vdW-DF-C09 gives a freestanding sheet of SnGeS2Se2 (space group Pm, No. 6) (N = 3 layers) a theoretical band gap of 0.2 eV.

DFT (PBE) predicts that Ga2AlAs2Sb (space group I-4m2) has a lowest optical phonon at the zone centre (negative if imaginary) of 57.96 cm⁻¹.

DFT (PBE) gives AuTl2 (space group I4/mcm, No. 140) a theoretical band gap of 0.0 eV. Experimentally, AuTl2 (I4/mcm) has a band gap of 0 eV (CuAl2 type (C16), metastable, a metal, no gap).

DFT (PBEsol) gives rutile-type zirconia (001) (6.5 Å slab) an electron affinity of 2.5 eV. Experimentally, ZrO2 (phase not stated) has an electron affinity of 2.4 eV.

DFT (PBEsol) predicts that a neutral aluminum-on-vanadium antisite (Al_V) in ZrVAl6 (space group P4/mmm, No. 123) (cell size N_atoms = 32) has a density of states within about 0.4 eV of the Fermi level of 0.512 states/eV per atom, a spin polarisation near the Fermi level of 15.46 %, a net spin moment of the cell of 3.506 μB and a largest spin moment on one atom of 1.114 μB.

MS2 gives Co3O4 (space group Fd-3m) a largest spin moment on one atom of 2.549 μB. Measurements on it find an ordered moment of 3.26 μB (spinel, for Co, 4.2 K, Co2+ on tetrahedral A sites).

DFT (PBEsol) predicts that indium replacing germanium (InGe) in LaMn2Ge2 (space group I4/mmm, No. 139) (1 out of 10) has a lattice constant a of 4.029 Å, a lattice constant c of 11.01 Å, a mean distance from the doped site to its 4 nearest neighbours of 2.580 Å and a change in volume per atom of 2.314 %.

revPBE gives CdHgSSe (space group P3m1, No. 156) (remark: doubtful: so small a gap may close between the k-points) a theoretical band gap of 0.1 eV.

DFT (LDA) predicts that Cu2HfP2 (0001) (space group P-3m1, No. 164) (18.3 Å slab) has a density of states within about 0.2 eV of the Fermi level of 0.152 states/eV per atom.

DFT (LDA) predicts that LaBi2Pb (space group P4/mmm, No. 123) has a volume of 29 Å³ per atom.

DFT (LDA) predicts that rutile vanadium dioxide (100) (6.9 Å slab) (remark: doubtful) has a density of states within about 0.2 eV of the Fermi level of 0.865 states/eV per atom.

rev-vdW-DF2 gives a freestanding sheet of MoReS4 (space group Cc, No. 9) (N = 2 layers) a cleavage energy of 0.4 J/m².

LAK gives IrCoCuAl3 (space group P4mm, No. 99) a density of states within about 0.4 eV of the Fermi level of 0.239 states/eV per atom, a spin polarisation near the Fermi level of -11.32 % and a largest spin moment on one atom of 0.959 μB.

SevenNet-l3i5+D3(BJ) (machine-learned potential) gives MgCdSn2O6 (space group R3, No. 146) an elastic constant C44 of 47.67 GPa and a Poisson's ratio (Hill average) of 0.317.

PET-MAD-S 1.6 (machine-learned potential) gives a hafnium substitutional (HfAu) in gold (space group Im-3m, No. 229) (1 out of 32) a substitution energy of -1.8 eV.

MACE-MPA-0+D3(BJ) (machine-learned potential) gives a sheet of Bi4SSeTe4 (space group C2/m) (2 layers) a cleavage energy of 0.4 J/m².

DFT (PBEsol) predicts that Pt6Ge2Si (space group P-6, No. 174) has a lattice constant a of 6.663 Å, a lattice constant c of 3.493 Å, a density of 16.61 g/cm³, a mean distance to the nearest neighbour of 2.461 Å and a mean distance from Ge to its 3 nearest neighbours of 2.481 Å.

SevenNet-0 (machine-learned potential) gives PNbO4 (space group Pna21, No. 33) a highest zone-centre vibration of the computed cell of 966.2 cm⁻¹.

non-SCC DFTB (tight binding) gives disilicon carbide (space group Fd-3m, No. 227) a volume of 16 Å³ per atom.

BLYP predicts that sulfur replacing selenium (SSe) (4-fold site) in Ti3Se4 (space group P63/m, No. 176) (1 out of 16) has a density of states within about 0.4 eV of the Fermi level of 0.605 states/eV per atom.

PBE+D3(BJ) predicts that a sheet of BiSbSTe2 (space group R3m) (3 layers) has a cleavage energy of 0.4 J/m².

PBE0@PBE gives the (010) surface of Ga2AlAs3 (space group Imm2) (18.1 Å film) a theoretical band gap of 2.2 eV.

DFT (LDA) predicts that arsenic replacing phosphorus (AsP) (3-fold site) in Al5BN4P2 (space group P3m1, No. 156) (1 out of 8) has a substitution energy of 0.7 eV.

hybrid DFT (HSE06) predicts that a neutral zinc-on-magnesium antisite (ZnMg) (site 2 of 3) in Mg6ZnO7 (space group C2/m, No. 12) (cell size N_atoms = 42) has a theoretical widest gap near the Fermi level of 5.349 eV and a theoretical gap between filled and empty levels of 5.349 eV.

DFT (r2SCAN) predicts that Zn6P3I2Br (space group P31m) (remark: doubtful) has a hole mass (harmonic mean over directions) of 0.285 m_e.

DFT (PBE) gives Ge6SiC (11-20) (space group P3m1, No. 156) (7.7 Å slab) a mean distance to the nearest neighbour of 2.256 Å, a distance between the film's outermost nuclei of 7.054 Å and a shortest distance between two atoms of 1.894 Å.

r2SCAN+rVV10 gives zinc-blende aluminum arsenide (110) (space group F-43m, No. 216) (6.1 Å slab) an ionization potential of 5.6 eV. When AlAs (F-43m) is measured, the ionisation energy is 6 eV.

DFT (PBEsol) predicts that a neutral Zn vacancy in MgZnO2 (space group Pmn21) (under +2% of biaxial strain in the (001) plane ({0001} on the underlying hexagonal axes), 32-atom cell) has a mean outward shift of the defect site's first shell of neighbours of 0.234 Å and a largest shift of a host atom of 0.258 Å.

DFT (PBEsol) predicts that Hg2ZnTe3 (space group C2, No. 5) has a lattice constant a of 7.449 Å, a lattice constant b of 4.573 Å, a lattice constant c of 10.05 Å, a density of 8.249 g/cm³, a mean distance to the nearest neighbour of 2.687 Å and a mean distance from Zn to its 4 nearest neighbours of 2.676 Å.

DFT (PBE) predicts that ordered Zr0.5Ti0.5O2 (100) (space group Pmn21, No. 31) (3.9 Å slab) has a mean distance to the nearest neighbour of 1.848 Å, a distance between the film's outermost nuclei of 2.472 Å and a shortest distance between two atoms of 1.820 Å.

optB88-vdW predicts that PtSeTe (11-20) (space group P3m1, No. 156) (5.9 Å slab) has a work function of 5.3 eV.

DFT (LDA) predicts that Fe2NiNO (space group I4mm, No. 107) has a net moment of 1.4 μB per atom.